Calculations on B4Mo2Nb (No. 71) with r²SCAN yield a n(Nb 4d) per atom summed over filled states of 4.1, an occupied Nb 4d band centre relative to E_F of -4.54 eV, a n(Mo 4d) per atom summed over filled states of 5.1, an occupied Mo 4d band centre relative to E_F of -3.78 eV, a n(B 2p) per atom summed over filled states of 2.4 and an occupied B 2p band centre relative to E_F of -5.74 eV.

With HSE, we obtain for Li4MnO6Ti (No. 5) a theoretical minimum vertical gap between the valence and conduction bands of 4.29 eV.

With r²SCAN, we obtain for Mo4PdV5 (No. 123) a logarithmic derivative of the magnetic moment with respect to volume of 4.25 and a bulk modulus of 218 GPa.

Calculations on Pt3Rb2Te4 (No. 69) with r²SCAN+rVV10 yield a n(Te 5p) per atom summed over filled states of 4.4 and a VBM-referenced center of mass of the occupied Te 5p partial DOS of -3.25 eV.